{"compound": "CaMgSe2", "space_group": "P4/mmm, no. 123", "method": "r2SCAN meta-GGA", "polycrystalline transverse sound velocity [km/s]": 3.166, "Debye temperature from elastic constants [K]": 363.9}
{"compound": "(11-20)-oriented In3AlP4 surface", "space_group": "P3m1, no. 156", "system": "8.1 Å thick film", "method": "HSE06@PBE", "EA [eV]": 3.45}
{"compound": "Sn2Si3CGe4", "space_group": "Cm", "method": "DFT (PBEsol)", "volumetric mass density [g/cc]": 4.950, "avg. NN distance rNN [Å]": 2.268, "a-axis length [Å]": 20.43, "lattice constant b [Å]": 3.845, "c [Å]": 5.517, "β angle of the conventional unit cell [degrees]": 105.0}
{"compound": "(110)-oriented Heusler Co2MnSi surface", "space_group": "Fm-3m, no. 225", "system": "7.8 Å thick film", "method": "DFT (PBE)", "net spin moment [μB per atom]": 1.08}